First-principles data

Q: What does r²SCAN+U give for BaCu<sub>2</sub>O<sub>3</sub> (space group P4<sub>3</sub>2<sub>1</sub>2)?
A: The V/N is 13.8 Å³/atom.

Q: What does r²SCAN+rVV10 give for La<sub>2</sub>(Te<sub>2</sub>O<sub>4</sub>)(SO<sub>4</sub>)<sub>2</sub> (space group P2<sub>1</sub>/c)?
A: The V/N is 14.7 Å³/atom.